At the SCAN+rVV10 level, Cd4FeOTe3Se (space group P1) (remark: doubtful: it includes the strain energy of another functional's geometry) shows an energy of mixing from Cd4FeOSe4 and Cd4FeOTe4 in the I-4 structure of 5.847 meV/atom.